Task: estimate the r²SCAN+U result for monoclinic TiNb6V4O14 (C2/c, monoclinic).
Answer: cell volume per atom 11.2 Å3/atom

Q: What does DFT-r2SCAN give for monoclinic Lu3TaNb2O12 (C2/c, monoclinic)?
A: The ρ_calc is 8.44 g cm⁻³, the energy relative to the most stable decomposition products is 1 meV/atom and the cohesive energy Ec is 7.23 eV per atom.

Q: What does DFT-r2SCAN give for Sc9Re12Ir8N6 (P312)?
A: The E_form is -0.88 eV per atom.

Task: estimate the DFT-r2SCAN result for the (110) surface of CrAlSi (I4mm).
Answer: work function 4.53 eV

Task: estimate the r²SCAN+U result for orthorhombic MgVSiO4 (Imma, orthorhombic).
Answer: ρ_calc 4.00 g cm⁻³ and energy relative to the most stable decomposition products 32 meV/atom

Q: What does DFT-r2SCAN give for V5Si3 (I4/mcm) (spin-orbit: if heavy)?
A: The ωln is 27.5 meV, the clean-limit λL (r2SCAN, SOC-corrected where applicable) is 73 nm, the intrinsic coherence length ξ0 (r²SCAN, SOC-corrected where applicable) is 1075 nm and the r2SCAN λ⟨ω²⟩ with spin-orbit correction where applied is 348 meV².

Task: estimate the DFT-r2SCAN result for orthorhombic Fe6GaTe6 (Fmmm, orthorhombic) (remark: the magnetic order is undecided).
Answer: magnetic moment 0.00 μ_B/atom

Q: What does r²SCAN's bands fitted to HSE06's (with spin-orbit coupling) give for rhombohedral GeAs3 (R-3m, rhombohedral) (temperature: 300, bands: hse06, doping: 20)?
A: The Eg used (HSE06+SOC, < 0 for band overlap) is -0.38 eV.

Task: estimate the r²SCAN+rVV10 result for a (211)-oriented cubic TaZn2 surface (Fd-3m, cubic).
Answer: specific surface energy 2.52 J/m2

Q: What does DFT-PBEsol give for the (111) surface of Pd2Al (Fm-3m)?
A: The work function is 4.76 eV.

Task: estimate the Boltzmann equation in PET-MAD, on a structure that the potential relaxed and DFT didn't result for tetragonal ordered Mg0.5Zn0.5O (P-4m2, tetragonal) (temperature: 300, grain: 20).
Answer: Tr(κL)/3 at room temperature (BTE, ML interatomic potential) 39.53 W/m-K, largest principal value of the lattice thermal conductivity tensor at room temperature (machine learning interatomic potential, phonon BTE) 43.64 W/m-K, κL along the lowest-κ direction at room temperature (MLIP, BTE) 31.29 W/m-K, lattice thermal conductivity anisotropy ratio κ_max/κ_min at room temperature (BTE, machine-learned potential) 1.39, average lattice thermal conductivity without isotope scattering at room temperature from the Boltzmann transport equation with a machine-learned interatomic potential 43.04 W/m-K and average phonon linewidth as a percentage of frequency at room temperature from a BTE calculation with a machine learning potential (MLP) 0.85 %

Q: What does DFT-r2SCAN give for triclinic CaAsP2 (P-1, triclinic)?
A: The magnetic moment is 0.00 μ_B/atom.